{"formula": "wurtzite AlN", "sg": "P63mc", "case": "Ca on Al's site next to Hf on Al's site, charge 0, atom: N with 2 Al at 1.85 Å, 1 Hf at 1.98 Å and 1 Ca at 2.23 Å, 2.0 Å from the defect", "xc": "HSE06 ΔSCF on r2SCAN geometries", "remark": "such values missed their lab check", "ΔEB(N 1s) relative to the perfect crystal [eV]": -0.47}
{"formula": "Al0.25Ga0.75N coherently grown on (0001)-oriented GaN", "case": "N atom (bonded to 4 Ga at 1.98 to 2.15 Å and 1 Al at 2.21 Å; 4.9 Å from the defect's centre; 1.4 Å into the GaN from the interface at the Ga face (0001) of GaN) at an N vacancy (charge +3; 3.5 Å into the Al0.25Ga0.75N from the interface at the Ga face (0001) of GaN) in a stack", "xc": "PBEsol ΔSCF on HSE06 geometries", "remark": "atoms' shifts narrowly missed their lab check; one small model of the interface; the alloy is an ordered stand-in", "change in the same atom's N 1s binding energy on introducing the defect [eV]": 1.11, "initial-state N 1s binding energy shift relative to the same atom in the defect-free structure [eV]": 1.24, "final-state contribution to the N 1s core-level shift relative to the same atom without the defect [eV]": -0.13}